First-principles data

NiCo in P2/m by DFT (r2SCAN) → formation energy -0.01 eV/atom
TiPt8 in I4/mmm by hybrid DFT (HSE06) (remark: doubtful: it includes the strain energy of another functional's geometry) → formation energy -0.54 eV/atom